Formula; Space group; Case; lab value; Functional; Remark; Calculated energy gap [eV]
ε-FeSi; -; uniaxial strain ε = -1% along [001]; "unstrained FeSi (cubic, P213): band gap = 0.06 eV (approximate, below 100 K; gap closes at higher temperature)"; HSEsol; doubtful: the k-points may have missed a band edge, or a crossing of bands; 1.37
Cd3S2Se; P3m1; -; -; r²SCAN; -; 1.19
Ti2V2CN; #12; +1% (001) biaxial strain, out-of-plane dimension fixed; -; r²SCAN; -; 0.00
Ca3PbF8; #65; +3% (001) biaxial strain, out-of-plane dimension fixed; -; HSE06@PBE; -; 6.42